Simulation summary

Task: estimate the r2SCAN with HSE06 band edges result for Eu on the Zn site (Eu$_{Zn}$) in spinel ZnAl$_2$S$_4$.
Answer: ZPL (e⁻ capture at q = +1) 2.22 eV, E$_{rel}$ (e⁻ capture at q = +1) 0.28 eV, ⟨ħω⟩ (e⁻ capture, initial q = +1) 30 meV, classical electron capture barrier for charge state +1 3.32 eV, PL peak position for radiative electron capture by the +1 charge state 1.94 eV and PL FWHM (300 K, electron capture, initial charge +1) 0.30 eV

Task: estimate the r2SCAN+rVV10 with HSE06 band edges result for Sm on the Ba site (Sm$_{Ba}$) in Ba$_4$TiSb$_4$ (P4$_2$/nmc) (remark: 4f levels left out).
Answer: charge-state transition level (1+/0) referenced to the VBM 0.80 eV and charge-state transition level (1+/0) under the CBM 0.29 eV

Q: What does DFT-r2SCAN give for the (0001) surface of TbMn6Sn6 (P6/mmm) (ending in Sn over 3 Mn)?
A: The work function is 4.50 eV.

Task: estimate the DFT-r2SCAN result for Ge migration by the interstitial mechanism in AlAs (zinc-blende, charge 0).
Answer: migration energy E$_m$ for 3D transport 0.68 eV